{"compound": "alpha-Si3N4", "system": "La_{Si}, Wyckoff position 6c, coordinated by 4 N at an average distance of 1.74 Å", "method": "DD-RSH-CAM", "remark": "less sure for a partly filled d or f shell; the carriers may be the host's own; a charge may not be stable; this method missed its lab check", "(3+/2+) level relative to the valence band maximum [eV]": 0.66, "(3+/2+) level's depth below the conduction band minimum [eV]": 6.59}
{"compound": "3R-MoS2", "space_group": "R3m", "system": "Cu_{i}", "method": "HSE06 + a hydrogenic model with r2SCAN's band mass", "remark": "a lower state may be missing; less sure for a partly filled d or f shell; this method missed its lab check", "(+/0) level relative to the valence band maximum [eV]": 1.26, "(+/0) level's depth below the conduction band minimum [eV]": 0.08}
{"compound": "free-standing 1T-SnS2 monolayer with Si at the Sn site", "method": "r2SCAN+rVV10", "remark": "such values missed their lab check", "(2+/0) level relative to the valence band maximum [eV]": -0.05, "(2+/0) level's depth below the conduction band minimum [eV]": 2.00, "(+2/0) transition level referenced to vacuum [eV]": -7.16}
{"compound": "added Y atom in a-SiO2", "system": "averaged over the lowest-energy site in each cell", "method": "DD-PBE0 on r2SCAN geometries", "remark": "not checked against measurements; a learned potential made the glass", "(+/0) level relative to the valence band maximum [eV]": 7.52}
{"compound": "HfZrO4", "space_group": "P-1", "system": "Br on O's site, an ordered alloy, on the 2i site with 1 Hf + 2 Zr + 1 O neighbours at a mean 2.20 Å", "method": "DFT-HSE06", "remark": "the host's gap may be too narrow; this method missed its lab check", "(+/0) level relative to the valence band maximum [eV]": 4.90, "(+/0) level's depth below the conduction band minimum [eV]": 0.55}
{"compound": "alpha-BeO", "system": "V_{Be}-H_{i} complex, most favourable atomic arrangement for each defect charge", "method": "DD-r2SCAN", "remark": "not checked against measurements", "(+/0) level relative to the valence band maximum [eV]": 2.05, "dε(+1/0)/dP, referenced to the VBM [meV/GPa]": -6, "pressure coefficient of EC − ε(+1/0) [meV/GPa]": 57}
{"compound": "2H-MoSe2", "space_group": "P63/mmc", "system": "Re_{Mo}", "method": "G₀W₀@r2SCAN + r2SCAN+rVV10 relaxation energies", "remark": "spin-orbit coupling matters here, and is left out; less sure for a partly filled d or f shell; not converged with the cell's size; not checked against measurements", "(+/0) level relative to the valence band maximum [eV]": 0.96}
{"compound": "cubic Sc2O3", "space_group": "Ia-3", "system": "Al_{i}", "method": "DFT-HSE06", "remark": "a lower state may be missing; the host's gap may be too narrow; this method missed its lab check", "(3+/+) level relative to the valence band maximum [eV]": 4.69, "(3+/+) level's depth below the conduction band minimum [eV]": 1.03, "(+/0) level relative to the valence band maximum [eV]": 4.71, "(+/0) level's depth below the conduction band minimum [eV]": 1.01}
{"compound": "α-AlF3", "space_group": "R-3c", "system": "interstitial Ni", "method": "DFT-HSE06", "remark": "a lower state may be missing; less sure for a partly filled d or f shell; the host's gap may be too narrow; this method missed its lab check", "(2+/+) level relative to the valence band maximum [eV]": 4.91, "(2+/+) level's depth below the conduction band minimum [eV]": 5.63, "(+/-) level relative to the valence band maximum [eV]": 8.95, "(+/-) level's depth below the conduction band minimum [eV]": 1.58, "(-/2-) level relative to the valence band maximum [eV]": 9.68, "(-/2-) level's depth below the conduction band minimum [eV]": 0.85}
{"compound": "zinc-blende Ge0.5Si0.5", "space_group": "F-43m", "system": "Se_{Ge}", "method": "r2SCAN with HSE06 band edges", "(2+/+) level relative to the valence band maximum [eV]": 0.34, "(2+/+) level's depth below the conduction band minimum [eV]": 0.75, "(+/0) level relative to the valence band maximum [eV]": 0.76, "(+/0) level's depth below the conduction band minimum [eV]": 0.33}
{"compound": "Au adatom on a freestanding 1T-phase ZrS2 monolayer", "method": "r2SCAN+rVV10 with spin–orbit coupling", "remark": "a shallow level, mostly set by the cell's size; depends on the cell's size; such values missed their lab check", "(+/0) level relative to the valence band maximum [eV]": 1.28, "(+/0) level's depth below the conduction band minimum [eV]": 0.22, "(+1/0) transition level referenced to vacuum [eV]": -5.48}
{"compound": "cubic Y2O3", "space_group": "Ia-3", "system": "C on O's site", "method": "DFT-HSE06", "remark": "the host's gap may be too narrow", "(4+/2+) level relative to the valence band maximum [eV]": 2.63, "(4+/2+) level's depth below the conduction band minimum [eV]": 3.02, "(2+/0) level relative to the valence band maximum [eV]": 3.11, "(2+/0) level's depth below the conduction band minimum [eV]": 2.54, "(0/-) level relative to the valence band maximum [eV]": 3.44, "(0/-) level's depth below the conduction band minimum [eV]": 2.21}